According to PBEsol, orthorhombic Al2 Ga1 Ir6 Zn3 (Immm) has a mean atomic volume of 13.4 Å3/atom.
At the r²SCAN level, cubic Ag1 Au1 Sc1 Y1 (F-43m) shows a length of lattice vector a of 7.011 Å, a crystallographic density Dx of 8.457 g/cm³ and a mean nearest-neighbour distance of 3.036 Å.
At the HSE06 level, cubic Li1 Ni1 Sc1 Si1 (F-43m) (ε_biax = -1.2% in the (001) plane) shows a calculated Eg of 0.94 eV.
At the r²SCAN level, YInO3 (Cm) shows a Γ-point frequency of the computational cell's topmost phonon branch of 633.2 1/cm and a mixing energy relative to Y2O3 and In2O3 in the C2/m structure of 14.25 meV atom⁻¹.
According to r²SCAN, CaIrAu (Imma) has a ΔHf of -0.52 eV/atom.
According to vdW-DF2, Hg2SbPO4I2 (Pm) has a hole conductivity effective mass (directional harmonic mean) of 6.254 m_e and a Γ-point frequency of the computational cell's topmost phonon branch of 746.2 1/cm.
According to PET-OMat-S (machine-learned potential), monoclinic Cu2 Ga1 Te4 Y1 (P2/m) (remark: without LO-TO splitting) has a highest-frequency Γ mode without LO–TO splitting of 173 1/cm.
According to LDA, Mn3Sn (Fm-3m) (remark: not the ground state; doubtful: it includes the strain energy of another functional's geometry) has a ΔHf of 0.52 eV/atom.
According to r2SCAN-L, rhombohedral Al5 As2 P3 (R3m) has an average electron effective mass of 0.34 m_e.
At the TM level, MoRh (Cmmm) shows a density of states within about 0.2 eV of the Fermi energy of 0.939 states/eV per atom and an average Fermi velocity of 3.411 10⁵ m/s.
According to HSE06, monoclinic Ag1 Al1 Au1 In1 S2 Se2 (C2) has a calculated Eg of 1.64 eV.
At the BEEF-vdW level, tetragonal Au2 Mg1 Sn1 (P4/mmm) (remark: without LO-TO splitting) shows a highest-frequency Γ mode without LO–TO splitting of 176 1/cm.
According to PBEsol, SrZrSi2O7 (C2) (+1% biaxial strain in the (001) plane) has a static k value of 13.2.
According to HSE06, tetragonal As1 Ca4 O1 Sb1 (I4mm) (ε_biax = +0.8% in the (100) plane) has a frequency of the lowest Γ-point optical mode (negative values denote imaginary frequencies) of 88.35 1/cm.
At the r²SCAN level, tetragonal Hf1 O4 Sn2 (P42/mbc) shows a static k value of 15.8.
At the PBEsol level, rhombohedral Al3 La1 Pt4 (R-3m) shows a ΔHf of -1.07 eV/atom.